Calculated properties

We ran r²SCAN on ordered PbHf0.25Zr0.75S3 [Pm, #6] (remark: doubtful: it includes the strain energy of another functional's geometry) and found that its mixing energy relative to PbZrS3 and PbHfS3 in the Pnma structure is 0.282 meV per atom.